Simulation summary

Within LDA, the (001) surface of Sr2Pd (Pnma) (4.8 Å film) is found to have a WF of 1.2 eV.